| formula | symmetry | case | method | remark | E_vac − E_CBM [eV] |
|---|---|---|---|---|---|
| silver ferrite (AgFeO2) | C2/c | (001) facet, 7.4 Å thick | HSE | doubtful | 3.44 |
| AuCaSb(10-10) | P63mc | 4.0 Å thick | r²SCAN | - | 3.36 |
| Ba2V2O7 | C2/m | (110) surface, 18.5 Å film | HSE | - | 1.61 |
| In2AlN2As | Imm2 | (100) surface, 9.2 Å film | DFT-LDA | - | 4.92 |
| MgNaRbO2(001) | C2/c | 9.3 Å thick | DFT-LDA | - | 2.13 |
| TlAg2AsS4(010) | I222 | 13.6 Å thick | WC | doubtful: the cells may differ in a second way, such as a distortion that only some of them made, so their differences needn't come from the stated change | 4.08 |
| HfSSe | Cm | sheet, 2 layers | r2SCAN+D3(BJ) | doubtful | 5.05 |
| ReSTe | P-1 | two-dimensional crystal, 2 monolayers | DFT-LDA | - | 4.29 |